compound  symmetry  case  method  remark  IP [eV]  experiment
CuCoO2  C2/m  (100) surface  r2SCAN+U  -  5.32  -
TlBa2InO5  Ima2  (010) surface  DFT (r2SCAN)  -  5.06  -
(0001)-oriented trigonal Ge5As2Te8 surface  P-3m1  -  r2SCAN+D4  -  4.36  -
(11-28)-oriented hexagonal Mg4Se3S surface  P-6m2  -  r2SCAN+rVV10  -  5.36  -
(0001)-oriented hexagonal PbBaSi3O9 surface  P-6c2  -  DFT (r2SCAN)  -  5.54  -
(010)-oriented triclinic Nb12Sn7O44 surface  P-1  -  DFT (r2SCAN)  -  8.12  -
ScP  F-43m  (110) surface  r2SCAN+rVV10  -  4.91  -
(001)-oriented orthorhombic Ba12H5I12F7 surface  P222  -  DFT (r2SCAN)  -  6.44  -
CdS2  Pnnm  (101) surface  r2SCAN+rVV10  -  5.26  -
La2Te3O12  C2/c  (010) surface  DFT (r2SCAN)  -  7.31  -
(110)-oriented orthorhombic SnS2 surface  Ibam  -  r2SCAN+rVV10  -  6.80  SnS2 (P-3m1): ionisation energy 6.44 eV (single crystal, 300 K, slight surface contamination, possible band bending, XPS)
(110)-oriented tetragonal CaSrBaH2S2 surface  I4mm  -  DFT (r2SCAN)  -  4.76  -
(100)-oriented monoclinic CuLiO2 surface  P21/m  -  r2SCAN+U+rVV10  -  6.57  -
TlLaSi2O6  C2/c  (11-1) surface  DFT (r2SCAN)  -  5.67  -
(102)-oriented tetragonal In3TlP4 surface  I-42m  -  r2SCAN+rVV10  -  5.33  -
NdCu2O4  C2/c  (010) surface  DFT (r2SCAN)  4f levels left out  4.56  -
(001)-oriented monoclinic Bi2SrO4 surface  C2/m  -  r2SCAN+U  -  4.97  -
(001)-oriented tetragonal VHfO4F surface  P4/n  -  r2SCAN+rVV10  -  8.89  -
(100)-oriented monoclinic ZrMg2O4 surface  C2/m  -  DFT (r2SCAN)  -  6.57  -
(001)-oriented tetragonal CdHg2MgSe4 surface  I-42m  -  r2SCAN+rVV10  -  5.92  -
(001)-oriented scheelite-type MoCaO4 surface  -  -  DFT (r2SCAN)  -  7.74  -
(102)-oriented PbCl2-type BaF2 surface  -  -  DFT (r2SCAN)  -  7.32  -
ScCrO3  Pnma  (121) surface  DFT (r2SCAN)  -  5.28  -
(010)-oriented orthorhombic BiTlO3 surface  Pcca  -  r2SCAN+rVV10  -  4.34  -
(11-20)-oriented trigonal BN surface  P3m1  -  r2SCAN+rVV10  -  6.84  -
(001)-oriented tetragonal La4O5Te surface  I-4m2  -  DFT (r2SCAN)  -  6.12  -
(001)-oriented orthorhombic CuSiO3 surface  Pmma  -  r2SCAN+U+rVV10  -  7.08  -
(0001)-oriented rhombohedral Hf2Sc6CuN9 surface  R-3m  -  DFT (r2SCAN)  -  4.63  -
(100)-oriented monoclinic As2SeS2 surface  P21/c  -  r2SCAN+rVV10  -  5.73  -
(102)-oriented tetragonal AlAuZn2Te4 surface  I-42m  -  DFT (r2SCAN)  -  5.30  -
(001)-oriented orthorhombic SnZrS3 surface  Pnma  -  r2SCAN+rVV10  -  5.74  -
(102)-oriented tetragonal BeZn2HgTe4 surface  I-42m  -  r2SCAN+rVV10  -  5.38  -